alpha-Al₂O₃ [R3̄c], Mg(Al)-C(Al) pair, charge -1, spin 1/2, about C1 symmetry, nucleus: Mg with 6 O at 1.94 to 2.10 Å, part of the defect, 2.96 Å from the atom with the most spin by HSE06 hybrid DFT (remark: the isotropic part lacks core polarization) -> smallest-magnitude principal value of the ²⁵Mg hyperfine tensor -0.28 MHz, principal value of A(²⁵Mg) with the second-largest magnitude -0.38 MHz, magnesium-25 hyperfine interaction along the principal axis of strongest coupling -0.86 MHz
monoclinic HfO2 [P21/c], Mg on Hf's site next to Sn on Hf's site, charge -1, spin 1/2, about C1 symmetry, nucleus: Mg with 6 O at 2.01 to 2.25 Å, part of the defect, 2.17 Å from the atom with the most spin by HSE06 hybrid DFT (remark: this charge is never the stable one; the isotropic part lacks core polarization) -> smallest-magnitude principal value of the ²⁵Mg hyperfine tensor 1.49 MHz, principal value of A(²⁵Mg) with the second-largest magnitude 2.24 MHz, magnesium-25 hyperfine interaction along the principal axis of strongest coupling 2.26 MHz